DFT results

At the r2SCAN level, CsRbNa2Se2 (P4mm) shows a cell parameter a of 4.935 Å, a c of 8.008 Å, a ρ_calc of 3.596 g/cc and a mean nearest-neighbor separation of 3.168 Å.
According to r2SCAN, V₃Cu₂ (I4/mmm) has a cell parameter a of 3.011 Å, a c of 13.84 Å, a ρ_calc of 7.411 g/cc, a mean nearest-neighbor separation of 2.517 Å, a smallest first-neighbour distance of vanadium of 2.541 Å and a longest V–neighbour distance in the first coordination sphere of 3.011 Å.
According to HSE06, MgTlO₆I (P312) (at 4 gigapascals) has a cell parameter a of 5.129 Å, a c of 4.622 Å, a ρ_calc of 7.122 g/cc, a mean nearest-neighbor separation of 1.925 Å, a smallest first-neighbour distance of oxygen of 1.864 Å and a longest O–neighbour distance in the first coordination sphere of 2.025 Å.
According to r2SCAN, Ga4In2PSb5 (P3m1) (-2.4% biaxial strain in the (11-20) plane) has a cell parameter a of 4.302 Å, a c of 20.94 Å, a ρ_calc of 5.570 g/cc, a mean nearest-neighbor separation of 2.589 Å, a smallest first-neighbour distance of antimony of 2.604 Å and a longest Sb–neighbour distance in the first coordination sphere of 2.768 Å.
According to r2SCAN, ordered Ga₀.₅Al₂.₅N₂P (P3m1) has a cell parameter a of 3.338 Å, a c of 16.52 Å, a ρ_calc of 3.360 g/cc and a mean nearest-neighbor separation of 1.977 Å.
According to r2SCAN+D3(BJ), NiSe₂ (nickel diselenide) (P3̄m1) has a cell parameter a of 3.543 Å, a c of 4.947 Å, a ρ_calc of 6.689 g/cc, a mean nearest-neighbor separation of 2.380 Å and an average distance between Ni and its 6 nearest neighbours of 2.380 Å. As measured, NiSe2 (Pa-3) has a density of 6.7948 g/cm³ (300 K).
At the r2SCAN level, Sc₂Zr₂CoNiZn₂ (I4mm) shows a cell parameter a of 4.558 Å, a c of 13.15 Å, a ρ_calc of 6.332 g/cc, a mean nearest-neighbor separation of 2.748 Å, a smallest first-neighbour distance of nickel of 2.741 Å and a longest Ni–neighbour distance in the first coordination sphere of 2.766 Å.
At the r2SCAN level, Ti₆Ga₂P (P6̄2m) shows a cell parameter a of 6.939 Å, a c of 3.427 Å, a ρ_calc of 5.317 g/cc and a mean nearest-neighbor separation of 2.580 Å.
At the r2SCAN level, Ag₂CdGeSe₂Te₂ (C2) (uniaxial strain ∥ [010]: -1%) shows a cell parameter a of 13.82 Å, a cell parameter along the b axis of 6.071 Å, a c of 6.133 Å, a ρ_calc of 5.803 g/cc, a mean nearest-neighbor separation of 2.548 Å and a smallest first-neighbour distance of tellurium of 2.614 Å.
At the r2SCAN level, VZn₂Ga (C2/m) shows a cell parameter a of 5.311 Å, a cell parameter along the b axis of 5.309 Å, a c of 3.883 Å, a ρ_calc of 7.626 g/cc, a mean nearest-neighbor separation of 2.655 Å and an average distance between Ga and its 12 nearest neighbours of 2.686 Å.
According to r2SCAN, Zn2STe (P3m1) (+1.5% uniaxial strain along [0001]) has a cell parameter a of 4.051 Å, a c of 6.787 Å, a ρ_calc of 4.999 g/cc, a mean nearest-neighbor separation of 2.425 Å, a smallest first-neighbour distance of sulfur of 2.341 Å and a longest S–neighbour distance in the first coordination sphere of 2.440 Å.
According to rev-vdW-DF2, Sb₂Se₂Te (R3̄m) (uniaxial strain ∥ [0001]: -2%) has a cell parameter a of 4.180 Å, a c of 28.41 Å, a ρ_calc of 6.133 g/cc, a mean nearest-neighbor separation of 2.906 Å, a smallest first-neighbour distance of antimony of 2.841 Å and a longest Sb–neighbour distance in the first coordination sphere of 3.164 Å. As measured, unstrained Sb2Se2Te (tetradymite type, R-3m) has a = 4.115 Å.
At the r2SCAN+D3(BJ) level, α-platinum dioxide (P6₃mc) (-2% equibiaxial strain in (0001)) shows a cell parameter a of 3.066 Å, a c of 8.522 Å, a ρ_calc of 10.87 g/cc, a mean nearest-neighbor separation of 2.022 Å, a smallest first-neighbour distance of platinum of 2.021 Å and a longest Pt–neighbour distance in the first coordination sphere of 2.022 Å. In the lab, unstrained PtO2 (CdI2-type II, doubled c, P63mc) shows a = 3.1, c = 8.32 Å (X-ray powder diffraction). In the lab, unstrained PtO2 (phase not stated) shows a density of 10200 kg/m³ (298 K).
According to r2SCAN, chalcopyrite zinc silicon nitride (at 4.5 gigapascals) has a cell parameter a of 4.415 Å, a c of 8.247 Å, a ρ_calc of 5.020 g/cc, a mean nearest-neighbor separation of 1.809 Å, a smallest first-neighbour distance of silicon of 1.737 Å and a longest Si–neighbour distance in the first coordination sphere of 1.737 Å.
According to PBEsol, MgZn2S2Se (P3m1) (+0.5% biaxial strain in the (0001) plane) has a cell parameter a of 3.939 Å, a c of 9.608 Å, a ρ_calc of 3.834 g/cc, a mean nearest-neighbor separation of 2.357 Å, a smallest first-neighbour distance of selenium of 2.433 Å and a longest Se–neighbour distance in the first coordination sphere of 2.576 Å.
According to r2SCAN+D3(BJ), ZrSe₂ (zirconium diselenide) (R3̄m) (at 3 gigapascals) has a cell parameter a of 3.735 Å, a c of 18.12 Å, a ρ_calc of 5.670 g/cc, a mean nearest-neighbor separation of 2.669 Å, a smallest first-neighbour distance of zirconium of 2.669 Å and a longest Zr–neighbour distance in the first coordination sphere of 2.669 Å. Measurements on ZrSe2 (hexagonal, P-3m1) at ambient pressure find a density of 5.48 g/cm³.
According to r2SCAN, tetragonal yttrium niobate (I4₁/a) (+0.8% equibiaxial strain in (001)) has a cell parameter a of 5.240 Å, a c of 10.93 Å, a ρ_calc of 5.442 g/cc, a mean nearest-neighbor separation of 1.957 Å, a smallest first-neighbour distance of yttrium of 2.360 Å and a longest Y–neighbour distance in the first coordination sphere of 2.374 Å. In experiments on unstrained YNbO4 (fergusonite, tetragonal, I41/a), the density is 5.7 g/cm³ (natural mineral). In experiments on unstrained YNbO4 (scheelite, I41/a), a = 5.16, c = 10.91 Å.
At the r2SCAN level, ordered In₀.₇₅Al₀.₂₅N (R3m) shows a cell parameter a of 3.418 Å, a c of 33.84 Å, a ρ_calc of 6.218 g/cc and a mean nearest-neighbor separation of 2.052 Å.
At the r2SCAN+D3(BJ) level, BeS (beryllium sulfide) (P3̄m1) shows a cell parameter a of 3.458 Å, a c of 6.018 Å, a ρ_calc of 2.188 g/cc and a mean nearest-neighbor separation of 2.081 Å. Measurements on BeS (ZnS type, F-43m) find a density of 2.36 g/cm³.
According to r2SCAN, ordered Mg₀.₄Cd₀.₆S (R3̄m) has a cell parameter a of 3.786 Å, a c of 46.52 Å, a ρ_calc of 4.710 g/cc and a mean nearest-neighbor separation of 2.669 Å.
At the HSE06 level, ordered Cd₀.₅Zn₀.₅SnO₂ (Pm) shows a cell parameter a of 4.848 Å, a cell parameter along the b axis of 3.281 Å, a c of 7.893 Å, a ρ_calc of 6.339 g/cc, a mean nearest-neighbor separation of 2.037 Å and a ∠(a, c) of the conventional cell of 90.91 degrees.
At the r2SCAN level, YPt (Cmcm) shows a cell parameter a of 3.786 Å, a cell parameter along the b axis of 10.53 Å, a c of 4.443 Å, a ρ_calc of 10.65 g/cc and a mean nearest-neighbor separation of 2.884 Å.
At the PBEsol level, Cs₂Bi₂O₅ (P1) shows a cell parameter a of 5.891 Å, a cell parameter along the b axis of 6.602 Å, a c of 6.885 Å, a ρ_calc of 6.080 g/cc, a mean nearest-neighbor separation of 2.272 Å and a smallest first-neighbour distance of cesium of 2.869 Å.
At the r2SCAN level, CsCdTlCl6 (P312) shows a cell parameter a of 6.805 Å, a c of 7.843 Å, a ρ_calc of 3.497 g/cc, a mean nearest-neighbor separation of 2.715 Å, a smallest first-neighbour distance of cesium of 3.493 Å and a longest Cs–neighbour distance in the first coordination sphere of 3.493 Å.
At the r2SCAN level, HfTiAg2 (P4mm) shows a cell parameter a of 3.345 Å, a c of 6.468 Å, a ρ_calc of 10.14 g/cc and a mean nearest-neighbor separation of 2.831 Å.
At the r2SCAN level, GaAl₂BN₄ (I4̄2m) (at 9 gigapascals) shows a cell parameter a of 4.196 Å, a c of 8.205 Å, a ρ_calc of 4.379 g/cc, a mean nearest-neighbor separation of 1.705 Å, a smallest first-neighbour distance of boron of 1.599 Å and a longest B–neighbour distance in the first coordination sphere of 1.599 Å.
At the r2SCAN level, CaMgCu (I4mm) shows a cell parameter a of 3.414 Å, a c of 11.45 Å, a ρ_calc of 3.183 g/cc and a mean nearest-neighbor separation of 2.847 Å.
At the r2SCAN level, MgYGaGe₂ (P3m1) shows a cell parameter a of 4.259 Å, a c of 6.909 Å, a ρ_calc of 5.022 g/cc and a mean nearest-neighbor separation of 2.680 Å.
According to HSE06, Sr₃VPO₈ (R3m) (at 2.5 gigapascals) has a cell parameter a of 5.465 Å, a c of 19.84 Å, a ρ_calc of 4.591 g/cc, a mean nearest-neighbor separation of 1.808 Å, a smallest first-neighbour distance of vanadium of 1.665 Å and a longest V–neighbour distance in the first coordination sphere of 1.691 Å.
According to HSE06, Cs₂K₂BeAs₂ (R3̄m) has a cell parameter a of 5.836 Å, a c of 28.13 Å, a ρ_calc of 3.019 g/cc, a mean nearest-neighbor separation of 2.941 Å and an average distance between Cs and its 10 nearest neighbours of 3.958 Å.
At the r2SCAN level, Cu2Ga2SeSTe2 (C2) shows a cell parameter a of 12.72 Å, a cell parameter along the b axis of 5.780 Å, a c of 5.740 Å, a ρ_calc of 5.562 g/cc, a mean nearest-neighbor separation of 2.397 Å and a ∠(a, c) of the conventional cell of 116.5 degrees.
At the r2SCAN level, SrMgSe₂ (R3̄m) (+1.5% equibiaxial strain in (0001)) shows a cell parameter a of 4.214 Å, a c of 20.18 Å, a ρ_calc of 4.334 g/cc, a mean nearest-neighbor separation of 2.900 Å, a smallest first-neighbour distance of selenium of 2.837 Å and a longest Se–neighbour distance in the first coordination sphere of 3.088 Å.